| crystal | space group | theory | result | measured |
|---|---|---|---|---|
| Li2WO4-IV | C2/c | HSE06 hybrid DFT | theoretical band gap 5.26 eV | Li2WO4 (R-3): optical gap 4.1 eV (direct-transition Tauc fit, Kubelka-Munk Tauc plot) |
| half-Heusler ScNiSb | F-43m | r2SCAN meta-GGA | shear modulus 74 GPa; Young's modulus 183 GPa | - |